r2SCAN predicts that Cu$_{16}$Rh$_{4}$Ta$_{3}$Ti (space group P$\bar{4}$3m, #215) has a density of 11.10 g cm⁻³, a nearest-neighbor distance averaged over all atoms of 2.495 Å, a lattice parameter a of 6.710 Å, a mean nearest-neighbour (NN) distance of tantalum for a coordination number of 16 of 2.812 Å and a mean nearest-neighbour (NN) distance of titanium for a coordination number of 16 of 2.817 Å. r2SCAN gives Al$_{5}$As$_{8}$Bi$_{2}$GaIn$_{4}$ (space group C2, #5) a density of 5.229 g cm⁻³, a nearest-neighbor distance averaged over all atoms of 2.542 Å, a lattice parameter a of 5.975 Å, a cell length b of 29.92 Å, a lattice parameter c of 5.974 Å and a β angle of the conventional unit cell of 90.00 degrees. r2SCAN predicts that Co$_{3}$FeTi$_{6}$Zn$_{2}$ (space group I4mm, #107) (remark: doubtful) has a density of 6.424 g cm⁻³, a nearest-neighbor distance averaged over all atoms of 2.602 Å, a lattice parameter a of 4.267 Å, a lattice parameter c of 18.47 Å, a mean nearest-neighbour (NN) distance of iron for a coordination number of 8 of 2.587 Å and a mean nearest-neighbour (NN) distance of cobalt for a coordination number of 8 of 2.594 Å. HSE06 gives SrMg5Se6 (space group C2/m) a density of 4.285 g cm⁻³, a nearest-neighbor distance averaged over all atoms of 2.691 Å, a lattice parameter a of 6.869 Å, a cell length b of 11.92 Å, a lattice parameter c of 6.858 Å and a β angle of the conventional unit cell of 109.5 degrees. HSE06 gives ClCsK$_{2}$O (space group P4/mbm, #127) a density of 2.863 g cm⁻³, a nearest-neighbor distance averaged over all atoms of 2.862 Å, a lattice parameter a of 7.225 Å, a lattice parameter c of 5.835 Å and a mean nearest-neighbour (NN) distance of cesium for a coordination number of 2 of 2.917 Å. r2SCAN predicts that Bi$_{2}$La$_{4}$Sb$_{2}$ScZr$_{3}$ (space group C2, #5) has a density of 7.309 g cm⁻³, a nearest-neighbor distance averaged over all atoms of 3.152 Å, a lattice parameter a of 6.343 Å, a cell length b of 17.35 Å, a lattice parameter c of 6.342 Å and a β angle of the conventional unit cell of 90.16 degrees. r2SCAN gives Zn4Hf3SnO12 (space group P-1) a density of 8.229 g cm⁻³, a nearest-neighbor distance averaged over all atoms of 2.021 Å, a lattice parameter a of 5.307 Å, a cell length b of 5.379 Å, a lattice parameter c of 7.829 Å and a mean nearest-neighbour (NN) distance of hafnium for a coordination number of 6 of 2.078 Å. r2SCAN gives Cd2Sn2AsP3 (space group Fmm2) a density of 5.002 g cm⁻³, a nearest-neighbor distance averaged over all atoms of 2.556 Å, a lattice parameter a of 8.282 Å, a cell length b of 8.333 Å, a lattice parameter c of 12.12 Å and a mean nearest-neighbour (NN) distance of arsenic for a coordination number of 4 of 2.630 Å. r2SCAN gives HfMoO5 (space group Pm) a density of 6.528 g cm⁻³, a nearest-neighbor distance averaged over all atoms of 1.868 Å, a lattice parameter a of 6.474 Å, a cell length b of 3.738 Å, a lattice parameter c of 7.452 Å and a β angle of the conventional unit cell of 90.17 degrees. r2SCAN+D3(BJ) predicts that SnSTe (space group Pmc21) has a density of 5.545 g cm⁻³, a nearest-neighbor distance averaged over all atoms of 2.707 Å, a lattice parameter a of 3.895 Å, a cell length b of 6.676 Å and a mean nearest-neighbour (NN) distance of tellurium for a coordination number of 3 of 2.899 Å. PBEsol predicts that AlCrGa$_{2}$O$_{6}$ (space group R3, #146) has a density of 5.557 g cm⁻³, a nearest-neighbor distance averaged over all atoms of 1.906 Å, a lattice parameter a of 4.942 Å, a lattice parameter c of 13.33 Å and a mean nearest-neighbour (NN) distance of gallium for a coordination number of 6 of 2.012 Å. r2SCAN gives Al$_{8}$As$_{4}$GaInSb$_{6}$ (space group Pm, #6) a density of 4.362 g cm⁻³, a nearest-neighbor distance averaged over all atoms of 2.551 Å, a lattice parameter a of 7.360 Å, a cell length b of 4.260 Å, a lattice parameter c of 17.54 Å and a β angle of the conventional unit cell of 97.98 degrees. HSE06 predicts that Ge$_{2}$HfMn$_{2}$Rh$_{2}$Zr (space group P$\bar{4}$m2, #115) has a density of 10.46 g cm⁻³, a nearest-neighbor distance averaged over all atoms of 2.658 Å, a mean nearest-neighbour (NN) distance of zirconium for a coordination number of 8 of 2.664 Å and a mean nearest-neighbour (NN) distance of hafnium for a coordination number of 8 of 2.657 Å. r2SCAN predicts that AgAu$_{3}$Ti$_{2}$ (space group Imma, #74) has a density of 12.87 g cm⁻³, a nearest-neighbor distance averaged over all atoms of 2.756 Å, a lattice parameter a of 4.720 Å, a cell length b of 4.722 Å, a lattice parameter c of 18.41 Å and a mean nearest-neighbour (NN) distance of silver for a coordination number of 12 of 2.975 Å. r2SCAN gives Al$_{2}$As$_{8}$BiIn$_{8}$Sb (space group Pm, #6) a density of 5.448 g cm⁻³, a nearest-neighbor distance averaged over all atoms of 2.610 Å, a lattice parameter a of 7.534 Å, a cell length b of 4.346 Å, a lattice parameter c of 17.89 Å and a β angle of the conventional unit cell of 98.05 degrees. HSE06 predicts that Cu$_{3}$STe$_{3}$V (space group R3m, #160) has a density of 5.451 g cm⁻³, a nearest-neighbor distance averaged over all atoms of 2.355 Å, a lattice parameter a of 8.112 Å, a lattice parameter c of 10.53 Å and a mean nearest-neighbour (NN) distance of tellurium for a coordination number of 4 of 2.570 Å. PBEsol predicts that Au$_{4}$CeGaZn (space group I$\bar{4}$m2, #119) has a density of 13.90 g cm⁻³, a nearest-neighbor distance averaged over all atoms of 2.749 Å, a lattice parameter a of 6.924 Å, a lattice parameter c of 5.299 Å, a mean nearest-neighbour (NN) distance of zinc for a coordination number of 10 of 2.793 Å and a mean nearest-neighbour (NN) distance of gallium for a coordination number of 10 of 2.793 Å. HSE06 gives K2Al2SeS3 (space group P1) a density of 2.242 g cm⁻³, a nearest-neighbor distance averaged over all atoms of 2.510 Å, a lattice parameter a of 5.887 Å, a cell length b of 6.815 Å, a lattice parameter c of 6.834 Å and a mean nearest-neighbour (NN) distance of sulfur for a coordination number of 2 of 2.253 Å. HSE06 predicts that Ca4Sn2S3O5 (space group Pm) has a density of 3.901 g cm⁻³, a nearest-neighbor distance averaged over all atoms of 2.261 Å, a lattice parameter a of 6.657 Å, a cell length b of 3.467 Å, a lattice parameter c of 10.91 Å and a β angle of the conventional unit cell of 104.1 degrees. r2SCAN predicts that Ni6SiGe (space group Fm-3m) has a density of 8.766 g cm⁻³, a nearest-neighbor distance averaged over all atoms of 2.475 Å, a lattice parameter a of 7.001 Å, a mean nearest-neighbour (NN) distance of silicon for a coordination number of 12 of 2.475 Å and a mean nearest-neighbour (NN) distance of germanium for a coordination number of 12 of 2.475 Å. r2SCAN gives Ge$_{3}$Pb$_{4}$SiSr$_{4}$ (space group Pm, #6) a density of 6.703 g cm⁻³, a nearest-neighbor distance averaged over all atoms of 3.073 Å, a lattice parameter a of 7.710 Å, a cell length b of 4.621 Å, a lattice parameter c of 9.912 Å and a β angle of the conventional unit cell of 90.17 degrees. r2SCAN+rVV10 gives CaGeP$_{2}$Sn (space group R3m, #160) a density of 4.368 g cm⁻³, a nearest-neighbor distance averaged over all atoms of 2.658 Å, a mean nearest-neighbour (NN) distance of germanium for a coordination number of 3 of 2.530 Å and a mean nearest-neighbour (NN) distance of tin for a coordination number of 3 of 2.660 Å. PBEsol gives Mn3RuIn4Sn4 (space group P4) a density of 8.567 g cm⁻³, a nearest-neighbor distance averaged over all atoms of 2.717 Å, a lattice parameter a of 6.541 Å, a lattice parameter c of 5.435 Å, a mean nearest-neighbour (NN) distance of ruthenium for a coordination number of 10 of 2.762 Å and a mean nearest-neighbour (NN) distance of manganese for a coordination number of 10 of 2.766 Å. r2SCAN predicts that AgCu$_{3}$O$_{8}$Sc$_{4}$ (space group Imm2, #44) has a density of 4.812 g cm⁻³, a nearest-neighbor distance averaged over all atoms of 1.939 Å, a lattice parameter a of 3.224 Å, a cell length b of 23.29 Å, a lattice parameter c of 5.575 Å and a mean nearest-neighbour (NN) distance of copper for a coordination number of 2 of 1.839 Å. r2SCAN+D3(BJ) predicts that Ni$_{10}$SSe$_{3}$Si$_{2}$ (space group Amm2, #38) has a density of 6.994 g cm⁻³, a nearest-neighbor distance averaged over all atoms of 2.302 Å, a lattice parameter a of 4.979 Å, a cell length b of 4.980 Å, a lattice parameter c of 17.47 Å and a mean nearest-neighbour (NN) distance of selenium for a coordination number of 4 of 2.315 Å. r2SCAN gives OS$_{3}$Sc$_{2}$Sr (space group Cmc2$_{1}$, #36) a density of 3.511 g cm⁻³, a nearest-neighbor distance averaged over all atoms of 2.418 Å, a lattice parameter a of 3.633 Å, a cell length b of 11.74 Å, a lattice parameter c of 12.85 Å and a mean nearest-neighbour (NN) distance of oxygen for a coordination number of 2 of 2.155 Å. PBEsol predicts that Co$_{3}$Fe$_{2}$MnNi$_{4}$ (space group Pmm2, #25) (remark: doubtful) has a density of 9.135 g cm⁻³, a nearest-neighbor distance averaged over all atoms of 2.427 Å, a lattice parameter a of 2.439 Å, a cell length b of 3.525 Å, a lattice parameter c of 12.22 Å and a mean nearest-neighbour (NN) distance of iron for a coordination number of 12 of 2.464 Å. r2SCAN predicts that BrCl$_{4}$Cs$_{2}$GeI (space group I4mm, #107) has a density of 3.767 g cm⁻³, a nearest-neighbor distance averaged over all atoms of 2.704 Å, a lattice parameter a of 7.768 Å, a lattice parameter c of 10.04 Å, a mean nearest-neighbor distance d$_{NN}$(Cl) of 2.331 Å and a mean nearest-neighbor distance d$_{NN}$(Br) of 2.480 Å. r2SCAN predicts that As$_{6}$Cu$_{6}$Hf$_{2}$Zr (space group P$\bar{3}$1m, #162) has a density of 8.337 g cm⁻³, a nearest-neighbor distance averaged over all atoms of 2.465 Å, a lattice parameter a of 6.809 Å, a lattice parameter c of 6.345 Å, a mean nearest-neighbour (NN) distance of hafnium for a coordination number of 6 of 2.741 Å and a mean nearest-neighbour (NN) distance of zirconium for a coordination number of 6 of 2.764 Å. r2SCAN predicts that Co$_{3}$Ir$_{5}$Ru$_{4}$ (space group C2, #5) has a density of 16.17 g cm⁻³, a nearest-neighbor distance averaged over all atoms of 2.615 Å, a lattice parameter a of 8.842 Å, a cell length b of 7.933 Å, a lattice parameter c of 4.595 Å and a β angle of the conventional unit cell of 100.7 degrees. PBEsol gives Co$_{6}$NiPd (space group Pmm2, #25) a density of 9.798 g cm⁻³, a nearest-neighbor distance averaged over all atoms of 2.434 Å, a mean nearest-neighbour (NN) distance of nickel for a coordination number of 12 of 2.519 Å and a mean nearest-neighbour (NN) distance of palladium for a coordination number of 12 of 2.533 Å. HSE06 gives Fr$_{4}$Mg$_{2}$SSe$_{3}$ (space group Cm, #8) a density of 5.249 g cm⁻³, a nearest-neighbor distance averaged over all atoms of 3.005 Å, a lattice parameter a of 16.29 Å, a cell length b of 6.785 Å, a lattice parameter c of 7.745 Å and a β angle of the conventional unit cell of 116.6 degrees.